Calculated properties

crystal; space group; functional; remark; energy difference ΔE with respect to the P63/mmc ordered configuration [meV per atom]
Y2AsSb; P3m1; SOGGA; doubtful: it includes the strain energy of another functional's geometry; 36.46
ZnMoN2; P-3m1; SCAN+rVV10; doubtful: it includes the strain energy of another functional's geometry; 323.3
ScNbN₂; P3m1; revTPSS; doubtful: it includes the strain energy of another functional's geometry; 231.0